Computed values

ordered Mg0.25Cd0.75S0.75Se0.25 (P3m1, #156) (+2.4% equibiaxial strain in (0001)) was studied in PBEsol, where its V/N equals 25.6 Å3/atom. Within r²SCAN, AcRb2S3TeY (Pm, #6) is found to have a V/N of 32.8 Å3/atom. Within PET-MAD-S 1.6 (machine-learned potential), GeSrTe2 (R-3m, #166) (remark: without LO-TO splitting) is found to have a top zone-centre optical mode of 156 1/cm. Co2Ni2Ru (R-3m, #166) (+1.6% equibiaxial strain in (0001), other strain components zero) was studied in SCAN+rVV10, where its net magnetic moment μ equals 1.00 μB per atom. As2Ba3O8 (R-3m, #166) was studied in LDA, where its calculated minimum vertical band gap equals 4.492 eV. Within LDA, CaCu2 (Imma, #74) is found to have a calculated bandgap of 0.00 eV. Within evGW0@PBEsol, half-Heusler NbIrGe (F-43m) is found to have a calculated minimum vertical band gap of 1.831 eV. fcc Cu (+1.5% equibiaxial strain in (110)) was studied in PET-OMat-S (machine-learned potential), where its strain energy equals 3.930 meV/atom and its avg. in-plane stress (+ = tension) equals 3.497 GPa. CuRh2Zr (P4/mmm, #123) was studied in TM, where its V/N equals 14.7 Å3/atom. Within r²SCAN, AlV (P21/m, #11) is found to have a V/N of 14.1 Å3/atom. V2Ta3 (R-3m) (on the lattice of V2Mo3) was studied in PBEsol, where its intrinsic resistivity at 300 K equals 20.7 μΩ-cm. Within HSE06, AlHg2 (P21/m, #11) (in the Ag2Al lattice) is found to have a calculated bandgap of 0.00 eV.